{"formula": "a-InGaZnO₄ at a low density of 4.75 g/cm³", "case": "O atom (bonded to 1 In, 1 Ga and 1 Zn; 2.64 Å from the defect) at an O vacancy with one H 4.1 Å away (charge +1; as H on metal; the missing O was bonded to 2 Ga and 1 Zn; the metals nearest to the vacant site are Zn at 2.0 Å, Ga at 2.5 Å, Ga at 3.3 Å, In at 3.6 Å and In at 3.7 Å)", "xc": "LAK on r2SCAN geometries", "remark": "such values missed their lab check; a learned potential made the glass; includes a lasting rearrangement of the glass", "¹⁷O quadrupolar coupling constant C_Q [MHz]": 5.03}
{"formula": "amorphous phase of In-Ga-Zn-O with 1:1:4 cation stoichiometry", "case": "O atom (bonded to 1 In and 3 Zn; 2.79 Å from the defect) at interstitial H (charge -1; as H on metal; nearest metals Zn at 1.7 Å, In at 2.0 Å, Zn at 2.8 Å, In at 3.3 Å and Zn at 3.4 Å)", "xc": "HSE06 on r2SCAN geometries", "remark": "such values missed their lab check; a learned potential made the glass; usually not the lowest form at this charge; the sign means little, as η is near 1", "¹⁷O quadrupolar coupling constant C_Q [MHz]": -1.93}
{"formula": "amorphous In-Ga-Zn oxide (In:Ga:Zn = 10:1:1)", "case": "O atom (bonded to 4 In; 2.99 Å from the defect) at an O vacancy (charge +2; the missing O was bonded to 3 In and 1 Ga; nearest metals Ga at 2.0 Å, In at 2.3 Å, In at 2.4 Å, In at 2.9 Å and In at 3.5 Å)", "xc": "LAK on r2SCAN geometries", "remark": "such values missed their lab check; a learned potential made the glass; includes a lasting rearrangement of the glass; the sign means little, as η is near 1", "¹⁷O quadrupolar coupling constant C_Q [MHz]": 1.99}
{"formula": "amorphous Ga-Zn oxide (Ga:Zn = 1:1)", "case": "O atom (bonded to 2 Ga and 1 Zn; 3.80 Å from the defect) at an O vacancy (charge 0; the missing O was bonded to 1 Ga and 2 Zn; nearest metals Ga at 1.4 Å, Zn at 1.5 Å, Zn at 1.8 Å, Ga at 3.3 Å and Ga at 3.4 Å)", "xc": "r²SCAN", "remark": "such values missed their lab check; a learned potential made the glass", "¹⁷O quadrupolar coupling constant C_Q [MHz]": 6.06, "quadrupolar asymmetry parameter η_Q": 0.56}